{"compound": "O vacancy with added N near the amorphous HfO₂/amorphous In₃GaZn₂O₈ interface", "system": "within non-crystalline In₃GaZn₂O₈, 2.9 Å from interface no. 1", "method": "HSE06", "remark": "one site in one model; a metastable level; this method missed its lab check", "0/-1 trap level above the valence band edge of amorphous In₃GaZn₂O₈ [eV]": 1.22}